## coherent, periodic (111) multilayer of perovskite-phase SrTiO3 and BaZrO3, alternating 2 and 2 cation layers, stress-free, space group P1, pseudocubic axes with a ≤ b ≤ c
PBEsol on r²SCAN+rVV10 geometries results
remark: not checked against measurements
mean Z*aa(Sr): 2.55 e
mean strontium dynamical effective charge along the b axis: 2.55 e
average c-axis Born charge of strontium: 2.55 e
mean Z*aa(Ba): 2.75 e
mean barium dynamical effective charge along the b axis: 2.75 e
average c-axis Born charge of barium: 2.75 e

## coherent, periodic (110) multilayer of perovskite-phase SrZrO3 and BaZrO3, P42/nmc phase, stress-free 1/1 cation-layer sequence, a ≤ b along the pseudocubic axes
PBEsol on r²SCAN+rVV10 geometries results
remark: not checked against measurements
mean Z*aa(Sr): 2.61 e
mean strontium dynamical effective charge along the b axis: 2.61 e
average c-axis Born charge of strontium: 2.56 e
mean Z*aa(Ba): 2.65 e
mean barium dynamical effective charge along the b axis: 2.65 e
average c-axis Born charge of barium: 2.77 e